DFT (r2SCAN) predicts that Li2AlBS4 (I-4) has a net spin moment of 0.0 Bohr magnetons per atom.

r²SCAN+rVV10 gives BeP2O6 (I41/a) a net spin moment of 0.0 Bohr magnetons per atom.

DFT (r2SCAN) predicts that Ni2Zn3 (P4132) has a net spin moment of 0.0 Bohr magnetons per atom.

r²SCAN+rVV10 predicts that RbAsH2 (C2) has a net spin moment of 0.0 Bohr magnetons per atom.

hybrid DFT (HSE06) gives AuSiP (R3m) a net spin moment of 0.0 Bohr magnetons per atom.

rev-vdW-DF2 gives CdZnOF2 (C2, no. 5) a net spin moment of 0.0 Bohr magnetons per atom.

hybrid DFT (HSE06) predicts that CsBiNb2O7 (Pmc21, no. 26) has a net spin moment of 0.0 Bohr magnetons per atom.

DFT (r2SCAN) predicts that NaB5C (P4mm, no. 99) has a net spin moment of 0.0 Bohr magnetons per atom.

DFT (r2SCAN) gives Li2S2 (P42/mnm) a net spin moment of 0.0 Bohr magnetons per atom.

DFT (r2SCAN) gives HfTiSi (P4/nmm, no. 129) a net spin moment of 0.0 Bohr magnetons per atom.

r²SCAN+rVV10 predicts that KTlTe3 (Cc, no. 9) has a net spin moment of 0.0 Bohr magnetons per atom.

DFT (r2SCAN) gives Pa2Os3Al9 (Cmcm) a net spin moment of 0.0 Bohr magnetons per atom.

DFT (r2SCAN) gives WPdP8 (P-1, no. 2) a net spin moment of 0.0 Bohr magnetons per atom.

DFT (r2SCAN) predicts that Fe2BeSi (I4/mmm) has a net spin moment of 0.0 Bohr magnetons per atom.

r²SCAN+rVV10 gives CsInSBr2 (Cm, no. 8) a net spin moment of 0.0 Bohr magnetons per atom.

DFT (r2SCAN) gives YTa2O6 (Pmn21, no. 31) a net spin moment of 0.0 Bohr magnetons per atom.

r²SCAN+D4 predicts that ThSbTe (Immm, no. 71) has a net spin moment of 0.0 Bohr magnetons per atom.

DFT (r2SCAN) gives KPt5(CN)11 (P1, no. 1) a net spin moment of 0.0 Bohr magnetons per atom.

hybrid DFT (HSE06) predicts that cubic Cs3Sb (Fm-3m, no. 225) has a net spin moment of 0.0 Bohr magnetons per atom.

DFT (r2SCAN) gives double perovskite LiLa2TaO6 a net spin moment of 0.0 Bohr magnetons per atom.

DFT (r2SCAN) gives LiNb2B2 (P4/mbm, no. 127) a net spin moment of 0.0 Bohr magnetons per atom.

r²SCAN+rVV10 gives LiPdSb (F-43m, no. 216) a net spin moment of 0.0 Bohr magnetons per atom.

DFT (r2SCAN) predicts that Lu3Ir (Pnma, no. 62) has a net spin moment of 0.0 Bohr magnetons per atom.

DFT (r2SCAN) predicts that ScP3O8F2 (C2, no. 5) has a net spin moment of 0.0 Bohr magnetons per atom.

r²SCAN+rVV10 gives YInP2 (P3m1) a net spin moment of 0.0 Bohr magnetons per atom.

DFT (r2SCAN) predicts that CsAuSe2 (P4/mbm, no. 127) has a net spin moment of 0.0 Bohr magnetons per atom.

DFT (r2SCAN) gives Rb4GeSi2Te6 (P1, no. 1) a net spin moment of 0.0 Bohr magnetons per atom.

hybrid DFT (HSE06) predicts that KZnBN2 (P4/mmm, no. 123) has a net spin moment of 0.0 Bohr magnetons per atom.

r²SCAN+rVV10 predicts that Pb2BiBrCl6 (Immm, no. 71) has a net spin moment of 0.0 Bohr magnetons per atom.

DFT (r2SCAN) predicts that Sc2GaSe2F5 (I-4m2) has a net spin moment of 0.0 Bohr magnetons per atom.

DFT (r2SCAN) gives LaRePO (P4/nmm, no. 129) a net spin moment of 0.0 Bohr magnetons per atom.

r²SCAN+rVV10 gives C1b MnPtSn a net spin moment of 1.3 Bohr magnetons per atom. Experiment gives it a saturation moment per atom of 1.14 μB (C1b).